Relaxed structures from a DFT study of these cases:
- solid Cr(tBu-amd)2(C4H6N3) (C4H6N3 has SMILES Cc1n[n-]c(C)n1); molecular crystal
- gaseous Cr(tBu-amd)2(C4H6N3) (C4H6N3 has SMILES Cc1n[n-]c(C)n1)

They can include metastable forms, forms that only their symmetry keeps from distorting, and reference structures, such as a clean host or a free molecule. Many lattices were held, and may come from another functional.

The crystal (CrC24H48N7, net moment 6 μB), relaxed in rev-vdW-DF2 with the lattice free:
{"group": "C2/c", "cell": {"a": 11.292, "b": 16.311, "c": 14.928, "beta": 98.86}, "sites": [["C", "8f", 0.048, 0.0293, 0.8174], ["C", "8f", 0.0591, 0.3829, 0.6009], ["C", "8f", 0.0764, 0.3714, 0.9024], ["C", "8f", 0.1126, 0.0022, 0.9072], ["C", "8f", 0.1272, 0.4553, 0.8801], ["C", "8f", 0.1278, 0.3432, 0.999], ["C", "8f", 0.1528, 0.2377, 0.354], ["C", "8f", 0.1629, 0.3623, 0.254], ["C", "8f", 0.1821, 0.1717, 0.1605], ["C", "8f", 0.1941, 0.1545, 0.6028], ["C", "8f", 0.197, 0.2929, 0.8023], ["C", "8f", 0.2365, 0.2991, 0.3159], ["Cr", "4e", 0, 0.2279, 0.75], ["H", "8f", 0.0651, 0.049, 0.434], ["H", "8f", 0.0756, 0.4293, 0.5505], ["H", "8f", 0.0838, 0.2856, 0.0141], ["H", "8f", 0.0936, 0.204, 0.3014], ["H", "8f", 0.0946, 0.4707, 0.8087], ["H", "8f", 0.0951, 0.4969, 0.4228], ["H", "8f", 0.0959, 0.2714, 0.3954], ["H", "8f", 0.1013, 0.3951, 0.2919], ["H", "8f", 0.1015, 0.3251, 0.5857], ["H", "8f", 0.1016, 0.4035, 0.6685], ["H", "8f", 0.1086, 0.3335, 0.1949], ["H", "8f", 0.1102, 0.3897, 0.049], ["H", "8f", 0.1109, 0.2169, 0.1632], ["H", "8f", 0.1204, 0.0532, 0.9559], ["H", "8f", 0.1324, 0.1959, 0.5597], ["H", "8f", 0.1409, 0.1043, 0.6254], ["H", "8f", 0.1605, 0.1182, 0.2003], ["H", "8f", 0.1781, 0.1525, 0.0897], ["H", "8f", 0.2039, 0.0194, 0.4017], ["H", "8f", 0.2053, 0.1925, 0.3983], ["H", "8f", 0.2233, 0.4072, 0.2294], ["H", "8f", 0.225, 0.332, 0.0088], ["H", "8f", 0.2254, 0.4583, 0.8908], ["H", "8f", 0.2426, 0.3715, 0.4389], ["N", "4e", 0, 0.0222, 0.25], ["N", "8f", 0.0307, 0.108, 0.7933], ["N", "8f", 0.0945, 0.3088, 0.8347], ["N", "8f", 0.175, 0.2415, 0.7319]]}

A free molecule (24 C, 1 Cr, 48 H and 7 N atoms, net moment 3 μB), relaxed in rev-vdW-DF2:
80
pbc="F F F"
H -2.786 2.904 -1.562
H -3.915 3.526 -0.321
H -4.482 2.336 -1.508
H -2.798 -1.557 2.895
H -4.495 -1.498 2.328
H -3.922 -0.31 3.513
H 1.816 2.413 3.962
H 1.398 4.002 3.304
H 2.469 2.918 2.381
H -0.357 4.365 1.702
H -0.85 3.052 0.592
H 0.83 3.655 0.577
H -1.754 1.974 2.712
H -1.016 3.177 3.804
H -0.657 1.444 4.008
H 0.933 -2.749 -0.747
H 2.358 -3.757 -0.33
H 2.565 -2.067 -0.885
H 0.958 -2.96 3.048
H 1.477 -4.262 1.949
H 0.004 -3.317 1.588
H 3.851 -1.368 1.181
H 3.822 -3.128 1.458
H 3.378 -2.026 2.771
H -1.298 -2.537 -4.086
H -2.035 -3.849 -3.152
H -0.321 -3.436 -2.893
H -2.9 -3.58 -0.925
H -2.248 -2.305 0.147
H -1.169 -3.574 -0.496
H -3.406 -0.73 -1.481
H -3.808 -2.014 -2.653
H -2.861 -0.595 -3.169
H 2.25 1.982 -0.012
H 3.637 2.311 -1.101
H 3.308 0.651 -0.517
H 0.736 2.551 -3.452
H 0.758 3.133 -1.77
H 2.182 3.38 -2.822
H 3.142 -0.318 -2.849
H 3.762 1.299 -3.267
H 2.371 0.64 -4.142
H 2.823 0.245 3.524
H 1.776 -1.174 3.767
H 1.183 0.445 4.176
H 0.626 -1.076 -4.347
H 0.305 0.672 -4.263
H -1.041 -0.479 -4.21
N -4.008 0.966 0.956
C -3.212 1.53 0.017
C -3.217 0.021 1.517
N -1.996 0.968 -0.006
N -2 -0.004 0.96
N 0.642 1.135 1.583
N 1.203 -0.938 1.137
N -0.658 -1.131 -1.579
N 0.873 0.437 -1.633
C -3.617 2.635 -0.895
C -3.627 -0.888 2.624
C 1.584 2.95 3.035
C -0.033 3.429 1.222
C -0.838 2.233 3.263
C 1.931 -2.743 -0.29
C 1.027 -3.257 1.99
C 3.308 -2.182 1.687
C -1.318 -3.015 -3.098
C -2.032 -2.931 -0.729
C -3.028 -1.301 -2.34
C 2.842 1.592 -0.849
C 1.372 2.679 -2.563
C 2.847 0.698 -3.155
C 1.786 -0.123 3.46
C -0.01 -0.305 -3.884
C 0.349 2.391 2.293
C 1.857 -2.254 1.166
C -1.738 -2.057 -1.962
C 1.949 1.336 -2.075
C 1.235 0.035 2.063
C 0.082 -0.353 -2.377
Cr -0.159 0.038 0.038
